Calculated properties

Task: estimate the rev-vdW-DF2 result for ordered SnS0.25Se0.75 (space group Pm).
Answer: average nearest-neighbor distance around Sn (CN = 3) 2.781 Å